Simulation summary

[DFT-HSE06] trigonal ZnCdCaS3 [P3m1]: calculated VBM–CBM gap = 2.40 eV
[DFT-PBE] orthorhombic nickel monosilicide [Pmmn]: DOS at EF = 0.275 states/eV per atom, mean magnitude of the group velocity on the Fermi surface = 5.805 10⁵ m/s
[DFT-PBEsol] tetragonal hafnium zirconate [I4_1/a], -2.4% uniaxial strain along [001] (remark: doubtful): hole effective mass (harmonic mean over directions) = 1.797 m0
[rev-vdW-DF2] hexagonal ScInAsI [P-6m2], on the lattice of InGaAsI: mean nearest-neighbour distance = 2.816 Å, ⟨dNN⟩ (Sc site, 3-fold coordination) = 2.531 Å
[DFT-PBE] tetragonal NbCrN2 [P4/mmm], -0.8% uniaxial strain along [001]: DOS near EF (about ±0.2 eV) = 0.438 states/eV per atom, mean magnitude of the group velocity on the Fermi surface = 6.207 10⁵ m/s, spin polarisation in the vicinity of the Fermi level = -2.84 %, largest local spin magnetic moment μ_spin = 2.260 μ_B
[DFT-r2SCAN] tetragonal Co2NBr [P-4m2]: mean magnitude of the group velocity on the Fermi surface = 1.564 10⁵ m/s
[DFT-PBEsol] monoclinic AlMgSe2I [P2/m], +5.4% shear strain between [001] and [010]: mean nearest-neighbour distance = 2.559 Å, smallest first-neighbour distance of aluminum = 2.420 Å, longest center-to-vertex distance in the Al coordination polyhedron = 2.530 Å
[GW (G0W0@PBEsol)] orthorhombic ZnPt3O6 [Cmmm]: calculated direct gap Eg,dir = 1.024 eV